Formula; Symmetry; System; Theory; Remark; Result
interstitial oxygen in the asymmetric Σ75 52.2° grain boundary (3 -4 0)/(2 -11 10) of body-centred cubic molybdenum; -; site 42 of 142, sorted from most to least stable with an ML potential, 0.67 solute atoms nm⁻²; RPBE; not checked against measurements; solute segregation energy with respect to the most stable solute site in bulk Mo (negative for attraction) -1.73 eV
YAG (Y3Al5O12); -; C incorporated on the Y sublattice; DD-RSH-CAM; this method missed its lab check on levels; photoluminescence linewidth at 300 K for recombination of a valence-band hole with the defect in charge state 0 1.26 eV
sinoite (Si2ON2); -; B incorporated on the Si sublattice; DD-RSH-CAM; "a lower state may be missing; a further charge may be stable; this method missed its lab check"; "highest stable charge state 1 e; minimum stable charge state -1 e"
one molybdenum adatom on a 1×1 commensurate tantalum overlayer two atomic layers thick on W(110); -; -; r2SCAN+rVV10; "this method missed its lab check on metal adatoms; the added element's arrangement is assumed"; energy change on adsorbing an isolated atom on the surface (negative if bound) -4.419 eV
SiCl4 adsorbed on diamond(111), with one H on each top C atom; -; coverage 1.14 per nm², intact; r2SCAN+rVV10; -; "sum of the net atomic Bader charges over the adsorbate -0.01 e; vacuum level shift ΔE_vac due to adsorption -0.05 eV"
Rh(EtCp)(CO)2 adsorbed on Rh(111); -; -; RPBE//rev-vdW-DF2; the same calculation in rev-vdW-DF2 missed its lab check on binding energies; "Gibbs free energy change on adsorption (harmonic) at 200 °C and 10 Pa 0.11 eV; Gibbs free energy change on adsorption (harmonic) at 300 °C and 10 Pa 0.41 eV; Gibbs free energy change on adsorption (harmonic) at 400 °C and 10 Pa 0.70 eV"
reaction Ru(CH2CHCH2)2(cod)(g) + 28 O3(g) → Ru(s) + 14 CO2(g) + 11 H2(g) + 28 O2(g); -; cod: 1,5-cyclooctadiene; optB88-vdW//rev-vdW-DF2; this method missed its lab check, putting depositions too far uphill; "ZPE-uncorrected reaction energy (electronic energies only) -93.26 eV; ΔG at 200 °C with each gas at 1 bar -110.58 eV; ΔG at 300 °C with each gas at 1 bar -113.87 eV; ΔG at 400 °C with each gas at 1 bar -117.13 eV"
F-43m SiGe containing 2.2×10²⁰ cm⁻³ of C_Si defects (0.926% of Si sites); -; ordered alloy, periodic dopants in charge state q = 0, undoped lattice parameters from r2SCAN, w/o SOC; LAK on r2SCAN geometries; not checked against measurements; "folding-corrected conduction band slope dE/dk relative to the undoped band's, at the energy one electron per dopant would fill up to 0.95; spectral weight retained by the unfolded CB at the energy that one electron per dopant would fill it to 90 %; projection of the conduction band onto C atoms at the Fermi energy for one electron per dopant atom 1.3 %; contribution of the replaced host atom to the conduction band before doping, at the Fermi level for one electron per dopant 0.4 %"
single Ru adatom at an A step (with a square microfacet) of Cu(111); -; -; RPBE; "the same calculation in r2SCAN+rVV10 missed its lab check on metal adatoms; the adatom is metastable, as it's lower once it enters or rearranges the surface"; adsorption energy at the step foot, relative to the free atom (negative = bound) -3.708 eV
H3PO4-mediated Y–O bond scission in the Y2O3 model cluster YCl2(H2O)-OY(OH)2(H2O) in water; -; 3 additional explicit waters, etchant concentration 1 mol/L, via initial coordination of the entering group to the metal; PBE0-D3(BJ)/SMD//B3LYP-D4; "this method missed its lab check; the change with temperature is unreliable; the metal has fewer neighbors than in many solids, so may react far more easily than its film; the metal may hold too few waters; ωB97M-V's barriers on metals are below measured ones; forms with a further bridge, which can be much lower, were left out"; "log10 of the Eyring rate constant per bond (s⁻¹) at 80 °C and 1 M etchant 6.6; log10 of the Eyring rate constant per bond (s⁻¹) at 160 °C and 1 M etchant 7.8"
gas-phase dissociation B(allyl)Me2⁻ → B(allyl)Me + CH3⁻; -; -; ωB97M-V//ωB97X-D3(BJ); "not checked against measurements; the ion is at best metastable"; fragmentation energy at 0 K 2.93 eV
Re; P6_3/mmc; Sn replacing Re at the I2 fault, (0001) plane,; r2SCAN meta-GGA; -; "Bader charge of Sn at the site nearest the fault plane 0.38 e; distance between tin and its closest atom, for Sn on the site nearest the fault plane 2.849 Å; net atomic charge of Sn from Bader analysis, far from the fault 0.31 e; dNN(Sn) far from the fault 2.813 Å; ΔV_rel at a site remote from the fault plane 4.6 Å3"
a-In–Ga–Zn–O with cation ratio In:Ga:Zn = 3:1:1; -; "O atom (neighbours Ga at 1.86 Å (which has 4 O), Ga at 1.91 Å (3 O), In at 2.07 Å (5 O); 2.64 Å from the defect) at an O vacancy holding one H (charge 0; as H on metal; the missing O was bonded to 3 In and 1 Ga; nearest metals Ga at 1.6 Å, In at 2.3 Å, In at 2.5 Å, In at 3.6 Å and Ga at 3.8 Å)"; LAK on r2SCAN geometries; "not checked against measurements; a learned potential made the glass; it may ionize in a larger cell; this form is never the stable one in HSE06"; "isotropic component of the ¹⁷O hyperfine tensor -132 MHz; principal ¹⁷O HFCC (smallest in magnitude) -122 MHz; principal ¹⁷O HFCC (middle in magnitude) -122 MHz; largest-magnitude principal value of the ¹⁷O hyperfine tensor -151 MHz"
amorphous In-Ga-Zn oxide (In:Ga:Zn = 5:1:6); -; "O atom (bonded to 2 In and 2 Zn; 3.17 Å from the defect) at interstitial H (charge -1; as H on metal; nearest metals Zn at 1.7 Å, Zn at 1.7 Å, Ga at 2.8 Å, Zn at 3.0 Å and In at 3.1 Å)"; HSE06 on r2SCAN geometries; "such values missed their lab check; a learned potential made the glass; usually not the lowest form at this charge; the sign means little, as η is near 1"; ¹⁷O C_Q 2.42 MHz
near-interface V_O, amorphous HfO2 on 1L WS2; -; d = 3.2 Å from interface 1 into a-HfO2, local coordination 3 × Hf; HSE06+D3(BJ); "one site in one model; one charge is only metastable; this method missed its lab check"; "vertical level above valence band of monolayer WS2 (charge 0 to +1) 1.71 eV; reorganisation energy released in charge state +1 after vertical charge transition from 0 0.93 eV; configuration coordinate displacement ΔQ for the +1/0 transition 4.0 amu^½ Å"
amorphous In-Zn oxide (In:Zn = 1:3); -; Zn atom (bonded to 4 O at 1.91 to 2.01 Å), defect-free, quenched sample 3; HSE06 on r2SCAN geometries; "such values missed their lab check; a learned potential made the glass"; C_Q(⁶⁷Zn) 22.3 MHz
gas-phase DI channel e⁻ + IrO2Cl → 2e⁻ + IrO2⁺ + Cl; -; -; CCSD(T)//ωB97X-D3(BJ); "not checked against measurements; some of this molecule's thresholds have a large triples correction"; thermodynamic threshold (T = 0 K) 13.77 eV
oxygen vacancy (V_O) close to the interface between amorphous HfO2 and amorphous InGaZnO4; -; 6.7 Å into the amorphous InGaZnO4 from interface 2, total charge +2, reaction: H in the O vacancy + H on a nearby anion → the vacancy + H2; HSE06 + transition-state theory with a kT/h prefactor; "one path at one site in one model; the reactants have a lower arrangement; not checked against measurements"; "order of magnitude, log10(k/s⁻¹), of the forward rate with zero-point vibrational energy correction at 125 °C -1.7; order of magnitude, log10(k/s⁻¹), of the forward rate with zero-point vibrational energy correction at 400 °C 4.5"
a-In–Ga–Zn–O with cation ratio In:Ga:Zn = 3:1:2; -; 12 Ga atoms, quenched sample no. 1, free of defects; HSE06 on r2SCAN geometries; "such values missed their lab check; a learned potential made the glass"; "mean absolute ⁷¹Ga NQCC (C_Q) over all Ga nuclei 15.8 MHz; average absolute nuclear quadrupole coupling constant (C_Q) of ⁷¹Ga for the 9 sites with 4-fold oxygen coordination 15.2 MHz; average absolute nuclear quadrupole coupling constant (C_Q) of ⁷¹Ga for the 3 sites with 5-fold oxygen coordination 17.6 MHz"
surface of polar Pca21 ZrO2 cut parallel to the (101) plane; -; polar axis c, bare, lowest termination found, mean of both sides, with O²⁻ added on the polarization's positive face and O²⁻ taken off on its negative one; r2SCAN+rVV10; not checked against measurements; surface energy 1.96 J/m²
B-Ta2O5; -; W incorporated on the Ta sublattice, Δμi = 0 for all elements, relative to the elemental phases; HSE06 hybrid DFT; "a hybrid suits this metal reservoir poorly; not checked against measurements"; "defect formation energy at mid-gap 2.38 eV; thermodynamically stable charge state at EF = E_VBM + Eg/2 1 e; defect formation energy ΔHD,q (q = +1, EF = EV) 0.00 eV; defect formation energy ΔHD,q (q = 0, EF = EV) 3.68 eV; defect formation energy ΔHD,q (q = -1, EF = EV) 7.84 eV; defect formation energy ΔHD,q (q = -2, EF = EV) 12.23 eV"
aqueous Ge-Si oxidation by CH3CO3H (SiGe cluster model: GeH(SiH3)(OH)-SiH3); -; 3 more waters included explicitly, 1 mol dm⁻³ etchant, oxidation proceeds stepwise; ωB97M-V/C-PCM//B3LYP-D4; this method missed its lab check; "complexation free energy at 25 °C (reactant complex minus separated reactants) 22.3 kJ/mol; first transition-state free energy referenced to the reactants at infinite separation (silicon–oxygen bond formation, 25 °C) 90.3 kJ/mol; intermediate Gibbs free energy w.r.t. reactants at infinite separation (unbroken bond, 25 °C) 59.0 kJ/mol; Gibbs energy of the second transition state relative to the separated reactants (Ge-O forms, Ge-Si breaks, O-O breaks and 2 H transfers, 25 °C) 75.0 kJ/mol; ΔG(separated reactants → product complex) at 25 °C -427.2 kJ/mol"
H-terminated Si0.5Ge0.5(100)-(2×1) (one H per dimer atom); -; reaction Ge-H* + GeH4 → Ge-GeH3* + H2, supercell area 1.22 nm², p_gas = 10 Pa; transition-state theory on rev-vdW-DF2//r2SCAN+rVV10; "this method missed its lab check on sticking probabilities; one random arrangement of the alloy"; "Arrhenius activation energy for reaction from the adsorbed state (250 °C) 1.77 eV; decadic logarithm of the rate coefficient in s⁻¹ for reaction out of the adsorbed state at 250 °C -4.8; log kb (base 10, backward reaction, s⁻¹) at 250 °C -11.8; base-10 logarithm of the reactive sticking coefficient, 250 °C -17.9"
substitutional F on the O site in amorphous In-Ga-O (In:Ga = 1:1); -; oxygen position formerly bound to one gallium (2.02 Å) and three indium atoms (2.09, 2.17, 2.33 Å); r2SCAN meta-GGA; "a learned potential made the glass; not checked against measurements; one site in one model; the ion has left its site, so it's more like an interstitial near a neutral vacancy"; charge-state transition level (1-/1+) under the CBM -0.39 eV